amorphous In-Zn oxide (In:Zn = 1:3), O atom (bonded to 2 In and 2 Zn at 2.04 to 2.23 Å), defect-free, quenched sample 7 | DFT-r2SCAN (remark: such values missed their lab check; a learned potential made the glass) | ¹⁷O quadrupole coupling constant (C_Q) -3.41 MHz | quadrupole asymmetry parameter η 0.56
amorphous InZnO_x (In/Zn = 2/1), O atom (bonded to 2 In and 1 Zn; to 2 In and 2 Zn without the defect; 3.46 Å from the defect) at interstitial H (charge +1; as a hydroxyl; nearest metals Zn at 2.4 Å, In at 2.6 Å, In at 2.8 Å, In at 2.8 Å and In at 3.4 Å) | LAK on r²SCAN geometries (remark: such values missed their lab check; a learned potential made the glass; includes a lasting rearrangement of the glass) | ¹⁷O quadrupole coupling constant (C_Q) 4.45 MHz
amorphous InGaO_x (In/Ga = 1/5), O atom (bonded to 3 Ga; 3.71 Å from the defect) at interstitial H (charge +1; as a hydroxyl; nearest metals Ga at 2.3 Å, Ga at 2.6 Å, Ga at 2.8 Å, Ga at 2.8 Å and Ga at 2.8 Å) | DFT-r2SCAN (remark: such values missed their lab check; a learned potential made the glass) | ¹⁷O quadrupole coupling constant (C_Q) 4.87 MHz | quadrupole asymmetry parameter η 0.51
amorphous InGaO_x (In/Ga = 2/1), O atom (bonded to 2 In and 1 Ga; 2.77 Å from the defect) at interstitial H (charge -1; as H on metal; nearest metals In at 1.8 Å, In at 2.0 Å, In at 3.0 Å, In at 3.4 Å and Ga at 3.5 Å) | DFT-r2SCAN (remark: such values missed their lab check; a learned potential made the glass; usually not the lowest form at this charge; includes a lasting rearrangement of the glass) | ¹⁷O quadrupole coupling constant (C_Q) 4.58 MHz | quadrupole asymmetry parameter η 0.42
In-Ga-Zn oxide (amorphous, 1:4:1 metal atomic ratio), O atom (bonded to 3 Ga and 1 Zn; 3.46 Å from the defect) at interstitial H (charge -1; as a hydroxyl; nearest metals Ga at 2.4 Å, In at 2.4 Å, Ga at 2.5 Å, Zn at 2.6 Å and Ga at 2.7 Å) | LAK on r²SCAN geometries (remark: such values missed their lab check; a learned potential made the glass; metals trap two of the electrons, and in HSE06 such forms are almost never as stable as charge +1) | ¹⁷O quadrupole coupling constant (C_Q) -3.38 MHz
amorphous In-Ga-Zn oxide (In:Ga:Zn = 2:3:1), O atom (bonded to 3 In and 1 Zn; 3.60 Å from the defect) at an O vacancy (charge +2; the missing O was bonded to 2 In and 2 Ga; nearest metals Ga at 2.2 Å, In at 2.4 Å, In at 2.5 Å, Ga at 3.0 Å and Ga at 3.3 Å) | HSE06 on r²SCAN geometries (remark: such values missed their lab check; a learned potential made the glass) | ¹⁷O quadrupole coupling constant (C_Q) 2.15 MHz
amorphous Ga-Zn oxide (Ga:Zn = 5:1), O atom (bonded to 3 Ga; 3.57 Å from the defect) at interstitial H (charge -1; as a hydroxyl; nearest metals Ga at 2.3 Å, Zn at 2.4 Å, Ga at 2.6 Å, Ga at 3.1 Å and Zn at 3.2 Å) | LAK on r²SCAN geometries (remark: such values missed their lab check; a learned potential made the glass; metals trap two of the electrons) | ¹⁷O quadrupole coupling constant (C_Q) 5.29 MHz
amorphous GaZnO_x (Ga/Zn = 1/1), O atom (bonded to 3 Ga; 2.63 Å from the defect) at interstitial H (charge -1; as H on metal; nearest metals Ga at 1.5 Å, Zn at 2.1 Å, Ga at 2.7 Å, Zn at 2.9 Å and Ga at 3.1 Å) | DFT-r2SCAN (remark: such values missed their lab check; a learned potential made the glass; usually not the lowest form at this charge) | ¹⁷O quadrupole coupling constant (C_Q) 5.02 MHz | quadrupole asymmetry parameter η 0.53
In-Ga-Zn oxide (amorphous, 2:1:2 metal atomic ratio), O atom (of a hydroxyl; neighbours Zn at 2.02 Å (which has 5 O), In at 2.33 Å (5 O), In at 2.33 Å (5 O); H at 0.991 Å; 0.99 Å from the defect) at interstitial H (charge -1; as a hydroxyl; nearest metals Zn at 2.5 Å, In at 2.7 Å, In at 2.8 Å, In at 3.0 Å and Zn at 3.1 Å) | LAK on r²SCAN geometries (remark: such values missed their lab check; a learned potential made the glass; metals trap two of the electrons, and in HSE06 such forms are almost never as stable as charge +1; includes a lasting rearrangement of the glass) | ¹⁷O quadrupole coupling constant (C_Q) -5.11 MHz | quadrupole asymmetry parameter η 0.44
amorphous In-Ga oxide (In:Ga = 1:2), O atom (bonded to 3 Ga at 1.84 to 2.00 Å), defect-free, quenched sample 5 | HSE06 on r²SCAN geometries (remark: such values missed their lab check; a learned potential made the glass) | ¹⁷O quadrupole coupling constant (C_Q) 5.34 MHz
In-Ga-Zn oxide (amorphous, 3:2:1 metal atomic ratio), O atom (bonded to 1 In, 2 Ga and 1 Zn; 3.26 Å from the defect) at an O vacancy (charge +2; the missing O was bonded to 2 In, 1 Ga and 1 Zn; nearest metals In at 2.4 Å, In at 2.5 Å, Ga at 2.6 Å, Zn at 2.9 Å and Zn at 3.0 Å) | DFT-r2SCAN (remark: such values missed their lab check; a learned potential made the glass) | ¹⁷O quadrupole coupling constant (C_Q) 2.13 MHz | quadrupole asymmetry parameter η 0.66
amorphous GaZnO_x (Ga/Zn = 2/1), O atom (bonded to 3 Zn at 1.83 to 1.89 Å), defect-free, melt-quenched sample 6 | DFT-r2SCAN (remark: such values missed their lab check; a learned potential made the glass) | ¹⁷O quadrupole coupling constant (C_Q) 3.96 MHz | quadrupole asymmetry parameter η 0.39